Computed values

cubic HfN (hafnium nitride) (#225), interstitial iodine (I_i) diffusion, resting state I_N plus kicked-out N, rate-limiting saddle of three-dimensional migration, CN = 4 N + 4 Hf, off-lattice host N and Hf
functional: DFT-r2SCAN
remark: rough, from a coarse k-mesh
relaxation volume: 40.8 Å³

rutile SnO2 (P42/mnm), Sb on Sn's site next to a vacancy of O, in its lowest form at each charge
functional: DD-r2SCAN
remark: the pair may not be bound; not checked against measurements
relaxation volume (charge +3, Fermi level at the valence band top): 0.4 Å³
relaxation volume (charge +3, Fermi level at the conduction band bottom): 26.2 Å³
slope of the formation energy with tensile biaxial strain in the (001) plane (charge +3, Fermi level at the valence band top): 36 meV/%
slope of the formation energy with tensile strain under uniaxial stress along [100] (charge +3, Fermi level at the valence band top): 7 meV/%

4H-silicon carbide, (Ti_Si–N_i) defect complex, energetically preferred configuration in each charge state
functional: DD-r2SCAN
remark: not checked against measurements
relaxation volume (charge 0): 14.8 Å³
slope of the formation energy with tensile biaxial strain in the (001) plane (charge 0): -547 meV/%
slope of the formation energy with tensile strain under uniaxial stress along [100] (charge 0, minimum over orientations): -276 meV/%
slope of the formation energy with tensile strain under uniaxial stress along [100] (charge 0, maximum over orientations): -103 meV/%

zircon-type ZrSiO4, (P_Si–Y_Zr) defect complex, energetically preferred configuration in each charge state
functional: DD-r2SCAN
remark: not checked against measurements
relaxation volume (charge +1, Fermi level at the valence band top): 7.7 Å³
relaxation volume (charge +1, Fermi level at the conduction band bottom): 12.0 Å³

alpha-Al2O3 (R-3c), Zn on Al's site next to a vacancy of Al, in its lowest form at each charge
functional: DFT-r2SCAN
remark: the spin is unsure; not checked against measurements
relaxation volume (charge -1, Fermi level at the valence band top): 7.6 Å³
relaxation volume (charge -1, Fermi level at the conduction band bottom): -0.4 Å³

hexagonal MoP (molybdenum phosphide) (#187), Cl_i defect, ground-state configuration, Cl adjacent to 3 Mo and 6 P
functional: DFT-r2SCAN
remark: rough, from a coarse k-mesh
relaxation volume: 21.2 Å³

GaN (gallium nitride), (Si_Ga–V_Ga) defect complex, energetically preferred configuration in each charge state
functional: DFT-r2SCAN
remark: the spin is unsure; not checked against measurements
relaxation volume (charge 0): -3.5 Å³
slope of the formation energy with tensile biaxial strain in the (001) plane (charge 0): 38 meV/%
slope of the formation energy with tensile strain under uniaxial stress along [100] (charge 0, minimum over orientations): -21 meV/%
slope of the formation energy with tensile strain under uniaxial stress along [100] (charge 0, maximum over orientations): 41 meV/%

c-boron nitride, Ge_i defect, most stable configuration on the diffusion path
functional: DFT-PBEsol
remark: a rival form or path lies close; not checked against measurements
relaxation volume (charge +2, Fermi level at the valence band top): 20.9 Å³
relaxation volume (charge +2, Fermi level at the conduction band bottom): 21.8 Å³

β-silicon nitride, (Ge_Si–V_N) defect complex, energetically preferred configuration in each charge state
functional: DFT-r2SCAN
remark: not checked against measurements
relaxation volume (charge +1, Fermi level at the valence band top): 2.0 Å³
relaxation volume (charge +1, Fermi level at the conduction band bottom): 4.3 Å³
slope of the formation energy with tensile biaxial strain in the (001) plane (charge +1, Fermi level at the valence band top): -191 meV/%
slope of the formation energy with tensile strain under uniaxial stress along [100] (charge +1, Fermi level at the valence band top, minimum over orientations): -123 meV/%
slope of the formation energy with tensile strain under uniaxial stress along [100] (charge +1, Fermi level at the valence band top, maximum over orientations): 42 meV/%

beta-Ga2O3 (C2/m), In on Ga's site next to interstitial Ga, in its lowest form at each charge
functional: DD-r2SCAN
remark: not checked against measurements
relaxation volume (charge +1, Fermi level at the valence band top): 28.3 Å³
relaxation volume (charge +1, Fermi level at the conduction band bottom): 35.4 Å³
slope of the formation energy with tensile biaxial strain in the (001) plane (charge +1, Fermi level at the valence band top): -393 meV/%
slope of the formation energy with tensile strain under uniaxial stress along [100] (charge +1, Fermi level at the valence band top): -130 meV/%

monoclinic zirconium dioxide, (Ca_Zr–H_i) defect complex, energetically preferred configuration in each charge state
functional: DFT-HSE06
remark: the pair may not be bound; not checked against measurements
relaxation volume (charge -3, Fermi level at the valence band top): 10.6 Å³
relaxation volume (charge -3, Fermi level at the conduction band bottom): 12.4 Å³
slope of the formation energy with tensile biaxial strain in the (001) plane (charge -3, Fermi level at the valence band top): -293 meV/%
slope of the formation energy with tensile strain under uniaxial stress along [100] (charge -3, Fermi level at the valence band top): -170 meV/%

hexagonal Pd2Si (palladium silicide) (#189), B_i defect, ground-state configuration, B adjacent to 2 Si and 3 Pd
functional: DFT-r2SCAN
remark: rough, from a coarse k-mesh
relaxation volume: 6.9 Å³

wurtzite AlN (P63mc), Hf on Al's site next to Y on Al's site, in its lowest form at each charge
functional: DFT-HSE06
remark: not checked against measurements
relaxation volume (charge -1, Fermi level at the valence band top): 22.7 Å³
relaxation volume (charge -1, Fermi level at the conduction band bottom): 15.7 Å³
slope of the formation energy with tensile biaxial strain in the (001) plane (charge -1, Fermi level at the valence band top): -683 meV/%
slope of the formation energy with tensile strain under uniaxial stress along [100] (charge -1, Fermi level at the valence band top, minimum over orientations): -248 meV/%
slope of the formation energy with tensile strain under uniaxial stress along [100] (charge -1, Fermi level at the valence band top, maximum over orientations): -240 meV/%

CuAu-I ordered InGaAs2, Pt_Ga defect, chemically ordered alloy, most stable configuration at every charge state
functional: DD-r2SCAN
remark: not checked against measurements
relaxation volume (charge -1, Fermi level at the valence band top): -2.9 Å³
relaxation volume (charge -1, Fermi level at the conduction band bottom): -18.8 Å³
slope of the formation energy with tensile biaxial strain in the (001) plane (charge -1, Fermi level at the valence band top): -87 meV/%
slope of the formation energy with tensile strain under uniaxial stress along [100] of the tetragonal cell (charge -1, Fermi level at the valence band top): -43 meV/%

wurtzite ZnO (P63mc), In on Zn's site next to a vacancy of Zn, in its lowest form at each charge
functional: DD-r2SCAN
remark: not checked against measurements
relaxation volume (charge -1, Fermi level at the valence band top): 3.6 Å³
relaxation volume (charge -1, Fermi level at the conduction band bottom): 1.1 Å³
slope of the formation energy with tensile biaxial strain in the (001) plane (charge -1, Fermi level at the valence band top): -151 meV/%
slope of the formation energy with tensile strain under uniaxial stress along [100] (charge -1, Fermi level at the valence band top): -41 meV/%

Si2N2O (Cmc21), interstitial Cl, in the lowest form on its migration path
functional: DFT-r2SCAN
remark: not checked against measurements
relaxation volume (charge +1, Fermi level at the valence band top): 6.4 Å³
relaxation volume (charge +1, Fermi level at the conduction band bottom): 17.1 Å³